Simulation summary

compound; space group; system; theory; remark; highest phonon wavenumber at q = 0 (without LO–TO splitting) [cm^-1]
Mg2CdZnS4; R-3m; -; DFT (PBEsol); without LO-TO splitting; 373
LiFeP; P4/nmm; -; DFT (PBEsol); without LO-TO splitting; 424
Mg2HgZn2O5; R3m; -; MACE-MPA-0 (machine-learned potential); without LO-TO splitting; 586
Ca2TiSnO6; P4/mmm; -; rigid-ion Morse (force field); without LO-TO splitting; 861
AlB3N2P2; P3m1; -; GFN1-xTB (tight binding); without LO-TO splitting; 964
hcp Cu; P63/mmc; +2% uniaxial strain along [11-20]; MACE-MPA-0 (machine-learned potential); without LO-TO splitting; 236
PbSnO2S; I4mm; -; SevenNet-0 (machine-learned potential); without LO-TO splitting; 510
MgCd2PAs; P3m1; -; DFT (PBEsol); without LO-TO splitting; 219